Calculated properties

r2SCAN meta-GGA predicts that K2Ni2CrSe4 [C2/m] has a K 3p orbital occupancy per atom of 6.0, a potassium 3p band centre (filled states only, Fermi level at zero) of -14.65 eV, a Ni 3d orbital occupancy per atom of 8.7, a nickel 3d band centre (filled states only, Fermi level at zero) of -2.27 eV, a Cr 3d orbital occupancy per atom of 4.7 and a chromium 3d band centre (filled states only, Fermi level at zero) of -2.39 eV.
r²SCAN+rVV10 gives C15H17NO2S [P21] a C 2p orbital occupancy per atom of 2.9, a band center ε_2p − E_VBM of occupied C states of -4.28 eV, a H 1s orbital occupancy per atom of 0.7, a band center ε_1s − E_VBM of occupied H states of -5.17 eV, an O 2p orbital occupancy per atom of 4.8 and a band center ε_2p − E_VBM of occupied O states of -3.39 eV.
r²SCAN+U predicts that HgMn(SeO4)2 [C2/m] has a Hg 5d orbital occupancy per atom of 9.9, a band center ε_5d − E_VBM of occupied Hg states of -5.64 eV, a Mn 3d orbital occupancy per atom of 5.1, a band center ε_3d − E_VBM of occupied Mn states of -2.09 eV, a Se 4p orbital occupancy per atom of 1.4 and a band center ε_4p − E_VBM of occupied Se states of -6.71 eV.
r²SCAN+U predicts that Li3Nb4VO12 [P1] has a Nb 4d orbital occupancy per atom of 2.6, a niobium 4d band centre (filled states only, Fermi level at zero) of -6.79 eV, a V 3d orbital occupancy per atom of 3.4, a vanadium 3d band centre (filled states only, Fermi level at zero) of -2.31 eV, an O 2p orbital occupancy per atom of 4.9 and an oxygen 2p band centre (filled states only, Fermi level at zero) of -5.75 eV.
r²SCAN+rVV10 predicts that AgBiSe2 [Fdd2] has an Ag 4d orbital occupancy per atom of 9.9, a band center ε_4d − E_VBM of occupied Ag states of -3.48 eV, a Bi 6s orbital occupancy per atom of 1.9, a band center ε_6s − E_VBM of occupied Bi states of -10.90 eV, a Bi 6p orbital occupancy per atom of 2.4 and a Se 4p orbital occupancy per atom of 4.7.
r²SCAN+rVV10 predicts that Sr5IrSnN2 [P4/mmm] has a N 2p orbital occupancy per atom of 4.5 and a nitrogen 2p band centre (filled states only, Fermi level at zero) of -3.40 eV.
r2SCAN meta-GGA predicts that Hf4Ru3Pd [Pmmm] has a Hf 5d orbital occupancy per atom of 2.9, a hafnium 5d band centre (filled states only, Fermi level at zero) of -3.08 eV, a Ru 4d orbital occupancy per atom of 7.4, a ruthenium 4d band centre (filled states only, Fermi level at zero) of -2.90 eV, a Pd 4d orbital occupancy per atom of 9.2 and a palladium 4d band centre (filled states only, Fermi level at zero) of -4.28 eV.
r2SCAN meta-GGA predicts that YbSb2O4Cl [P4/mmm] has a Sb 5p orbital occupancy per atom of 1.5, a band center ε_5p − E_VBM of occupied Sb states of -4.26 eV, an O 2p orbital occupancy per atom of 5.0, a band center ε_2p − E_VBM of occupied O states of -3.72 eV, a Cl 3p orbital occupancy per atom of 5.6 and a band center ε_3p − E_VBM of occupied Cl states of -2.26 eV.
r2SCAN meta-GGA gives Sr2Ca2Zn3Si5 [P-6m2] a Zn 3d orbital occupancy per atom of 10, a zinc 3d band centre (filled states only, Fermi level at zero) of -7.68 eV, a Si 3p orbital occupancy per atom of 3.9 and a silicon 3p band centre (filled states only, Fermi level at zero) of -2.60 eV.
r2SCAN meta-GGA predicts that Lu2MoO6 [I41/acd] has a Lu 5d orbital occupancy per atom of 1.2, a band center ε_5d − E_VBM of occupied Lu states of -2.87 eV, a Lu 4f orbital occupancy per atom of 14, a band center ε_4f − E_VBM of occupied Lu states of -1.87 eV, a Mo 4d orbital occupancy per atom of 3.4 and a band center ε_4d − E_VBM of occupied Mo states of -5.12 eV.
r²SCAN+rVV10 predicts that Ba6Sb2PS [P21/c] has a Ba 5p orbital occupancy per atom of 6.0, a barium 5p band centre (filled states only, Fermi level at zero) of -14.41 eV, a Sb 5s orbital occupancy per atom of 1.8, an antimony 5s band centre (filled states only, Fermi level at zero) of -8.80 eV, a Sb 5p orbital occupancy per atom of 4.9 and an antimony 5p band centre (filled states only, Fermi level at zero) of -2.00 eV.
r²SCAN+rVV10 predicts that Rb5SbO4Cl2 [Amm2] has a Rb 4p orbital occupancy per atom of 6.0, a band center ε_4p − E_VBM of occupied Rb states of -9.10 eV, a Sb 5s orbital occupancy per atom of 0.7, a band center ε_5s − E_VBM of occupied Sb states of -6.04 eV, a Sb 5p orbital occupancy per atom of 1.2 and a band center ε_5p − E_VBM of occupied Sb states of -2.69 eV.
r²SCAN+rVV10 gives antiperovskite rubidium auride oxide [Pm-3m] a Rb 4p orbital occupancy per atom of 6.0, a band center ε_4p − E_VBM of occupied Rb states of -11.65 eV, an Au 5d orbital occupancy per atom of 10, a band center ε_5d − E_VBM of occupied Au states of -3.75 eV, an O 2p orbital occupancy per atom of 5.4 and a band center ε_2p − E_VBM of occupied O states of -0.58 eV.
r2SCAN meta-GGA gives TiMo2 [I4/mmm] a Ti 3d orbital occupancy per atom of 2.8, a titanium 3d band centre (filled states only, Fermi level at zero) of -1.53 eV, a Mo 4d orbital occupancy per atom of 5.3 and a molybdenum 4d band centre (filled states only, Fermi level at zero) of -2.09 eV.
r2SCAN meta-GGA predicts that MoZn2Al [P4/mmm] has a Mo 4d orbital occupancy per atom of 6.1, a molybdenum 4d band centre (filled states only, Fermi level at zero) of -2.57 eV, a Zn 3d orbital occupancy per atom of 9.9, a zinc 3d band centre (filled states only, Fermi level at zero) of -7.98 eV, an Al 3p orbital occupancy per atom of 2.7 and an aluminum 3p band centre (filled states only, Fermi level at zero) of -4.39 eV.
r²SCAN+rVV10 gives C11H14ClN3O2S [P-1] a C 2p orbital occupancy per atom of 2.7, a band center ε_2p − E_VBM of occupied C states of -5.02 eV, a H 1s orbital occupancy per atom of 0.6, a band center ε_1s − E_VBM of occupied H states of -5.69 eV, an O 2p orbital occupancy per atom of 4.9 and a band center ε_2p − E_VBM of occupied O states of -3.80 eV.